LaTaN₂O (Pbcm)
functional: PBEsol
remark: doubtful
hole effective mass (harmonic mean over directions): 3.584 m₀

GaAl₂As₂Sb (Imm2), (010)-oriented surface, slab thickness = 6.2 Å
functional: EV93
ionization potential (IP): 4.42 eV

Ba₂LaRhO₆ (Fm3̄m)
functional: r2SCAN
ΔE_f: -2.47 eV/atom

Sc₅RhAu₄ (P4/mmm), (110)-oriented surface, slab thickness = 7.0 Å
functional: LDA
DOS near E_F (about ±0.2 eV): 0.884 states/eV per atom

Mg₁₄InBi (P6̄m2), neutral interstitial He (Heᵢ), 48 atoms per supercell, pure elements as reference
functional: r2SCAN
E_f: 1.81 eV

half-Heusler NaCdAs, (110)-oriented surface, slab thickness = 9.2 Å
functional: HSE06
calculated minimum vertical band gap: 0.818 eV

In₂Ga₂BAs₅ (Cm)
functional: MACE-MPA-0 (machine-learned potential)
remark: without LO-TO splitting
top zone-centre optical mode: 428 1/cm

VHf₃NbC₅, (010) film, film thickness ~9 Å, plane indexed on the ordered lattice, Ti replacing the outermost Nb atoms
functional: HSE06
calculated bandgap: 0.00 eV

Ni₂SnSb (Pbcm), (100)-oriented surface, slab thickness = 7.9 Å
functional: mBEEF
DOS near E_F (about ±0.2 eV): 0.678 states/eV per atom

Nb₂O₃ (C2/c)
functional: HSE06
DOS near E_F (about ±0.4 eV): 0.156 states/eV per atom

MgCu2O3 (Pmmn)
functional: LDA
DOS near E_F (about ±0.4 eV): 0.353 states/eV per atom

Hg4Se3S (Cm)
functional: r2SCAN
polycrystalline shear wave velocity: 1.312 km/s
Debye temperature derived from elastic moduli: 144.1 K